First-principles data

crystal  system  theory  result
gaseous AlMe(OMe)⁻  singlet, anion of: methoxo(methyl)aluminium  ωB97X-D3(BJ)  Hirshfeld charge on the Al atom -0.15 e; Hirshfeld charge on the methyl ligand -0.39 e; Hirshfeld charge on the methoxo ligand -0.45 e
gaseous Al(SiMe3)Cl⁻  singlet, anion of: chloro(trimethylsilyl)aluminium  ωB97X-D3(BJ)  Hirshfeld charge on the Al atom -0.21 e; Hirshfeld charge on the trimethylsilyl ligand -0.41 e; Hirshfeld charge on the Cl atom -0.39 e